{"compound": "Sr5SSe4", "space_group": "I4/mmm", "system": "neutral Sr vacancy (next to 4 S and 2 Se), 30-atom cell, from the pure elements", "method": "DFT-HSE06", "remark": "doubtful: it includes the strain energy of another functional's geometry", "formation energy [eV]": 7.82}
{"compound": "PoSe₃", "space_group": "No. 229", "system": "In dopant on a Po site, substituted fraction x = 1/16", "method": "DFT (LDA)", "remark": "doubtful: the k-mesh, or the interpolation on it, may be too coarse", "density of states within about 0.4 eV of the Fermi level [states/eV per atom]": 0.425}
{"compound": "Cd3HgSe2S2", "space_group": "Amm2", "method": "DFT-PBEsol", "volume [Å³ per atom]": 26.7}
{"compound": "Zr3S2Se4", "system": "neutral Zr vacancy (next to 4 S and 2 Se) in a sheet, 27-atom cell", "method": "r²SCAN+rVV10", "remark": "doubtful", "electron affinity [eV]": 4.78}